| Formula | System | Functional | Remark | Result |
|---|---|---|---|---|
| shorted capacitor of wurtzite Al0.67Sc0.33N (0001) on Mo(110) and under Ru(0001) | 8 cation planes thick, ordered alloy with zigzag chains of the rarer cation, bcc Mo and hcp Ru strained to fit the film, abrupt single-domain model, polarized away from the top interface | PBEsol on r²SCAN+rVV10 geometries | not checked against measurements | out-of-plane internal field E$_{int}$ in the film (positive if parallel to the polarization) -1.0 MV/cm |
| polar o-phase (Pca21) Hf$_{0.5}$Zr$_{0.5}$O$_{2}$ (001) layer between two grounded Si-terminated CoSi$_{2}$ (001) contacts | 8 cation planes thick, ordered alloy, fluorite-type CoSi2 strained to fit the film, abrupt single-domain model, polarization counted from cubic fluorite, with 1/2 N added for each outermost cation at its top interface, polarized away from the top interface | TASK on r²SCAN+rVV10 geometries | not checked against measurements; the electrode is strained by up to 5.1% | out-of-plane internal field E$_{int}$ in the film (positive if parallel to the polarization) 2.6 MV/cm |
| a shorted capacitor of polar (Pca21) Hf0.5Zr0.5O2 (001) between Ti-ended TiN(111) electrodes | 8 cation planes thick, ordered alloy, rock-salt TiN strained to fit the film, abrupt single-domain model, polarization counted from cubic fluorite, with Nb in place of the metal of the electrode's first plane at its top interface, polarized away from the top interface | PBEsol on r²SCAN+rVV10 geometries | not checked against measurements; the film became distorted at an interface | out-of-plane internal field E$_{int}$ in the film (positive if parallel to the polarization) -2.9 MV/cm |
| shorted BaTiO$_{3}$-based FeCAP (P4mm phase, (001) orientation) with Pt(001) electrodes | 17 cation planes thick, ending in TiO2, fcc Pt strained to fit the film, abrupt single-domain model, with Al in place of all the outermost cations at its top interface, polarized toward the top interface | RPBE on r²SCAN+rVV10 geometries | not checked against measurements; carriers spilled into the film in r2SCAN+rVV10, so barriers and fields reflect a pinned band edge, not the interface | out-of-plane internal field E$_{int}$ in the film (positive if parallel to the polarization) -1.6 MV/cm |
| shorted MIM capacitor with a wurtzite Al$_{0.67}$Sc$_{0.33}$N(0001) dielectric and Pt(111) electrodes | 8 cation planes thick, ordered alloy with zigzag chains of the rarer cation, fcc Pt strained to fit the film, abrupt single-domain model, with Al in place of the metal of the electrode's first plane at its top interface, polarized toward the top interface | r²SCAN+rVV10 | not checked against measurements; an electrode reconstructed | out-of-plane internal field E$_{int}$ in the film (positive if parallel to the polarization) -2.2 MV/cm |
| short-circuited Ru(0001)/wurtzite AlN(0001)/Ru(0001) capacitor | 8 cation planes thick, hcp Ru strained to fit the film, abrupt single-domain model, with 1 N added for each outermost cation at its top interface, polarized away from the top interface | r²SCAN+rVV10 | not checked against measurements | out-of-plane internal field E$_{int}$ in the film (positive if parallel to the polarization) -0.6 MV/cm |
| (001)-oriented polar orthorhombic Hf$_{0.5}$Zr$_{0.5}$O$_{2}$ (space group Pca2_1) between short-circuited tantalum-terminated TaN(111) electrodes | 8 cation planes thick, ordered alloy, rock-salt TaN strained to fit the film, abrupt single-domain model, polarization counted from cubic fluorite, with 1/2 O added for each outermost cation at its top interface, polarized away from the top interface | TASK on r²SCAN+rVV10 geometries | not checked against measurements; an electrode reconstructed | out-of-plane internal field E$_{int}$ in the film (positive if parallel to the polarization) 6.8 MV/cm |
| a shorted capacitor of tetragonal (P42/nmc) HfO2 (100) between Ir(110) electrodes | 8 cation planes thick, clamped to the polar phase's lattice, pseudocubic indices, fourfold axis in the plane along the polar phase's long axis, fcc Ir strained to fit the film, abrupt single-domain model | RPBE on r²SCAN+rVV10 geometries | not checked against measurements | out-of-plane electric field strength in the film 0.2 MV/cm |
| a shorted capacitor of polar (Pca21) Hf0.5Zr0.5O2 (111) between Pt(111) electrodes | 6 cation planes thick, ordered alloy, fcc Pt strained to fit the film, abrupt single-domain model, polarization counted from cubic fluorite, with 1/2 H added for each outermost cation at its top interface, polarized toward the top interface | RPBE on r²SCAN+rVV10 geometries | not checked against measurements; an electrode reconstructed | out-of-plane internal field E$_{int}$ in the film (positive if parallel to the polarization) -1.4 MV/cm |
| shorted MIM capacitor with a wurtzite Al$_{0.67}$Sc$_{0.33}$N(0001) dielectric and Mo(110) electrodes | 8 cation planes thick, ordered alloy with zigzag chains of the rarer cation, bcc Mo strained to fit the film, abrupt single-domain model, with Nb in place of the metal of the electrode's first plane at its top interface, polarized toward the top interface | PBEsol on r²SCAN+rVV10 geometries | not checked against measurements | out-of-plane internal field E$_{int}$ in the film (positive if parallel to the polarization) 1.6 MV/cm |
| (001)-oriented polar orthorhombic HfO$_{2}$ (space group Pca2_1) between short-circuited titanium-terminated TiN(111) electrodes | 8 cation planes thick, rock-salt TiN strained to fit the film, abrupt single-domain model, polarization counted from cubic fluorite, with 1/2 O removed and 1/2 N added for each outermost cation at its top interface, polarized toward the top interface | RPBE on r²SCAN+rVV10 geometries | not checked against measurements; a band edge is near the Fermi level in r2SCAN+rVV10, so carriers may spill into the film | out-of-plane internal field E$_{int}$ in the film (positive if parallel to the polarization) -4.0 MV/cm |
| a shorted capacitor of wurtzite ZnO (0001) between Cu(111) electrodes | 8 cation planes thick, fcc Cu strained to fit the film, abrupt single-domain model | r²SCAN+rVV10 | not checked against measurements; sensitive to the k-mesh; a band edge is near the Fermi level in r2SCAN+rVV10, so carriers may spill into the film | out-of-plane internal field E$_{int}$ in the film (positive if parallel to the polarization) 3.0 MV/cm |
| ferroelectric Pca2_1 Hf$_{0.5}$Zr$_{0.5}$O$_{2}$(001) film sandwiched between Pd(110) electrodes under short-circuit conditions | 8 cation planes thick, ordered alloy, fcc Pd strained to fit the film, abrupt single-domain model, polarization counted from cubic fluorite | LDA on r²SCAN+rVV10 geometries | not checked against measurements; an electrode reconstructed | out-of-plane internal field E$_{int}$ in the film (positive if parallel to the polarization) 2.7 MV/cm |
| shorted MIM capacitor with a wurtzite Ga$_{0.67}$Sc$_{0.33}$N(0001) dielectric and Ir(111) electrodes | 8 cation planes thick, ordered alloy with zigzag chains of the rarer cation, fcc Ir strained to fit the film, abrupt single-domain model | RPBE on r²SCAN+rVV10 geometries | not checked against measurements | out-of-plane internal field E$_{int}$ in the film (positive if parallel to the polarization) 2.6 MV/cm |
| ferroelectric Pca2_1 Hf$_{0.5}$Zr$_{0.5}$O$_{2}$(111) film sandwiched between Ru(0001) electrodes under short-circuit conditions | 6 cation planes thick, ordered alloy, hcp Ru strained to fit the film, abrupt single-domain model, polarization counted from cubic fluorite, with Mo in place of all the outermost cations and 1 O added for each outermost cation at its top interface, polarized away from the top interface | PBEsol on r²SCAN+rVV10 geometries | not checked against measurements | out-of-plane internal field E$_{int}$ in the film (positive if parallel to the polarization) -2.3 MV/cm |
| a shorted capacitor of tetragonal (P4mm) BaTiO3 (001) on SrO-ended SrRuO3(001) and under Ir(001) | 17 cation planes thick, ending in TiO2, cubic perovskite SrRuO3 and fcc Ir strained to fit the film, abrupt single-domain model, polarized away from the top interface, reached by spontaneous reversal from the opposite polarity | RPBE on r²SCAN+rVV10 geometries | not checked against measurements; sensitive to spin; a band edge is near the Fermi level in r2SCAN+rVV10, so carriers may spill into the film | out-of-plane internal field E$_{int}$ in the film (positive if parallel to the polarization) -0.9 MV/cm |